{"compound": "MgZnO2 (Pmc21) with Ce on 3.12% of the Mg sites (6.6×10²⁰ cm⁻³)", "system": "ordered alloy, periodic array of neutral dopants, at the undoped r2SCAN lattice, no spin-orbit coupling", "method": "r²SCAN", "remark": "not checked against measurements", "cerium character of the conduction band edge [%]": 2.3, "minority-minus-majority spin splitting of the conduction band minimum (CBM) [eV]": 0.010}